Calculated properties

## LiAgCl$_{2}$ (P-4m2, #115)
r²SCAN + SOC results
spin-orbit-induced spin splitting in the valence band: 12 meV
spin-splitting parameter α of the valence band: 0.12 eV Å
conduction-band spin splitting: 0.00 meV

## lizardite-1T (Mg$_{3}$Si$_{2}$O$_{5}$(OH)$_{4}$)
r²SCAN + SOC results
spin-orbit-induced spin splitting in the valence band: 0.00 meV
conduction-band spin splitting: 0.00 meV

## Bi$_{4}$MgO$_{8}$ (P-1, #2)
r²SCAN + SOC results
spin-orbit-induced spin splitting in the valence band: 0.00 meV
spin-splitting parameter α of the valence band: 0.00 eV Å
conduction-band spin splitting: 0.00 meV
spin-splitting coefficient α for conduction electrons: 0.00 eV Å

## AlHCl4 (C2/c)
r²SCAN + SOC results
spin-orbit-induced spin splitting in the valence band: 0.00 meV
spin-splitting parameter α of the valence band: 0.00 eV Å
conduction-band spin splitting: 0.00 meV
spin-splitting coefficient α for conduction electrons: 0.00 eV Å

## BaS3O9 (P21)
r²SCAN + SOC results
spin-orbit-induced spin splitting in the valence band: 0.00 meV
conduction-band spin splitting: 0.00 meV

## Li$_{2}$CaTiO$_{4}$ (I-42m, #121)
r²SCAN + SOC results
spin-orbit-induced spin splitting in the valence band: 0.00 meV
conduction-band spin splitting: 8 meV

## K$_{3}$MgIn$_{3}$Cl$_{8}$ (R-3m, #166)
r²SCAN + SOC results
spin-orbit-induced spin splitting in the valence band: 0.00 meV
spin-splitting parameter α of the valence band: 0.00 eV Å
conduction-band spin splitting: 0.00 meV
spin-splitting coefficient α for conduction electrons: 0.00 eV Å

## Cs$_{2}$TlGaCl$_{6}$ (Fm-3m, #225)
r²SCAN + SOC results
spin-orbit-induced spin splitting in the valence band: 0.00 meV
spin-splitting parameter α of the valence band: 0.00 eV Å
conduction-band spin splitting: 0.00 meV
spin-splitting coefficient α for conduction electrons: 0.00 eV Å

## PH$_{4}$Cl (P4/nmm, #129)
r²SCAN + SOC results
spin-orbit-induced spin splitting in the valence band: 0.00 meV
spin-splitting parameter α of the valence band: 0.00 eV Å
conduction-band spin splitting: 0.00 meV
spin-splitting coefficient α for conduction electrons: 0.00 eV Å

## Sc(HPO4)(H2PO4)·H2O (P21/c)
r²SCAN + SOC results
spin-orbit-induced spin splitting in the valence band: 0.00 meV
spin-splitting parameter α of the valence band: 0.00 eV Å
conduction-band spin splitting: 0.00 meV
spin-splitting coefficient α for conduction electrons: 0.00 eV Å

## SrMg$_{3}$SnN$_{4}$ (I4$_{1}$/a, #88)
r²SCAN + SOC results
spin-orbit-induced spin splitting in the valence band: 0.00 meV
spin-splitting parameter α of the valence band: 0.00 eV Å
conduction-band spin splitting: 0.00 meV
spin-splitting coefficient α for conduction electrons: 0.00 eV Å

## sodium tetracyanidoborate (NaBC$_{4}$N$_{4}$) (Fd-3m, #227)
r²SCAN + SOC results
spin-orbit-induced spin splitting in the valence band: 0.00 meV
spin-splitting parameter α of the valence band: 0.00 eV Å
conduction-band split-off energy: 0.010 eV
conduction-band spin splitting: 0.00 meV
spin-splitting coefficient α for conduction electrons: 0.00 eV Å

## Pb2YSbO6 (C2/c)
r²SCAN + SOC results
spin-orbit-induced spin splitting in the valence band: 0.00 meV
spin-splitting parameter α of the valence band: 0.00 eV Å
conduction-band spin splitting: 0.00 meV
spin-splitting coefficient α for conduction electrons: 0.00 eV Å

## RbInBr$_{2}$ (Pmmn, #59)
r²SCAN + SOC results
spin-orbit-induced spin splitting in the valence band: 0.00 meV
spin-splitting parameter α of the valence band: 0.00 eV Å
conduction-band spin splitting: 0.00 meV
spin-splitting coefficient α for conduction electrons: 0.00 eV Å

## Rb6NiSi2O8 (P-1)
r²SCAN + SOC results
spin-orbit-induced spin splitting in the valence band: 0.00 meV
spin-splitting parameter α of the valence band: 0.00 eV Å
conduction-band spin splitting: 0.00 meV
spin-splitting coefficient α for conduction electrons: 0.00 eV Å

## Cs$_{4}$Rb$_{3}$NaBr$_{8}$ (R-3m, #166)
r²SCAN + SOC results
spin-orbit-induced spin splitting in the valence band: 0.00 meV
spin-splitting parameter α of the valence band: 0.00 eV Å
conduction-band spin splitting: 0.00 meV
spin-splitting coefficient α for conduction electrons: 0.00 eV Å

## Fr$_{2}$RbAt$_{3}$ (P-3m1, #164)
r²SCAN + SOC results
spin-orbit-induced spin splitting in the valence band: 0.00 meV
spin-splitting parameter α of the valence band: 0.00 eV Å
conduction-band spin splitting: 0.00 meV
spin-splitting coefficient α for conduction electrons: 0.00 eV Å

## Cu3VTeS3 (R3m)
r²SCAN + SOC results
spin-orbit-induced spin splitting in the valence band: 0.00 meV
conduction-band spin splitting: 0.00 meV

## dizirconium trioxide (Zr$_{2}$O$_{3}$) (Pnma, #62)
r²SCAN + SOC results
spin-orbit-induced spin splitting in the valence band: 0.00 meV
spin-splitting parameter α of the valence band: 0.00 eV Å
conduction-band spin splitting: 0.00 meV
spin-splitting coefficient α for conduction electrons: 0.00 eV Å

## BIT (Bi$_{4}$Ti$_{3}$O$_{12}$) (Aea2, #41)
r²SCAN + SOC results
spin-orbit-induced spin splitting in the valence band: 0.00 meV
conduction-band spin splitting: 0.00 meV
spin-splitting coefficient α for conduction electrons: 0.10 eV Å

## Na$_{2}$ScF$_{5}$ (Cmcm, #63)
r²SCAN + SOC results
spin-orbit-induced spin splitting in the valence band: 0.00 meV
spin-splitting parameter α of the valence band: 0.00 eV Å
conduction-band spin splitting: 0.00 meV
spin-splitting coefficient α for conduction electrons: 0.00 eV Å

## NaAtBr2 (R-3m)
r²SCAN + SOC results
spin-orbit-induced spin splitting in the valence band: 0.00 meV
spin-splitting parameter α of the valence band: 0.00 eV Å
conduction-band spin splitting: 0.00 meV
spin-splitting coefficient α for conduction electrons: 0.00 eV Å

## SnSeS (Pmn2$_{1}$, #31)
r²SCAN + SOC results
spin-orbit-induced spin splitting in the valence band: 11 meV
spin-splitting parameter α of the valence band: 0.19 eV Å
conduction-band spin splitting: 0.00 meV
spin-splitting coefficient α for conduction electrons: 0.06 eV Å

## CuSe$_{3}$I (R-3m, #166)
r²SCAN + SOC results
spin-orbit-induced spin splitting in the valence band: 0.00 meV
spin-splitting parameter α of the valence band: 0.00 eV Å
conduction-band spin splitting: 0.00 meV
spin-splitting coefficient α for conduction electrons: 0.00 eV Å